Simulation summary

| Compound | Space group | Theory | Remark | Magnetic moment [μB/atom] |
|---|---|---|---|---|
| Hg₂Ir₂O₇ | Fd3̄m, No. 227 | DFT-r2SCAN | the magnetic order is undecided | 0.11 |
| Ag2In2Se3S | C2 | r²SCAN+rVV10 | - | 0.00 |
| Li2MgSiS4 | Pmn21 | r²SCAN+rVV10 | - | 0.00 |
| Mn3CoSi4 | R3 | DFT-r2SCAN | - | 0.78 |
| NdMgGa | P6̄2m, No. 189 | DFT-r2SCAN | 4f moments left out | 0.00 |
| CaHf4N6 | Cmcm | PBE0 | - | 0.00 |
| NaGaW₂O₈ | P2/c, No. 13 | DFT-HSE06 | - | 0.00 |
| ThScSn | I4/mmm | DFT-r2SCAN | the magnetic order is undecided | 0.00 |
| MnFeAl | P4/nmm, No. 129 | DFT-r2SCAN | - | 0.00 |
| La3InTe6 | P21/m | r²SCAN+rVV10 | - | 0.00 |
| BiAsO4 | P21/c | DFT-HSE06 | - | 0.00 |
| Zn₃Al₂S₆ | R3, No. 146 | DFT-HSE06 | - | 0.00 |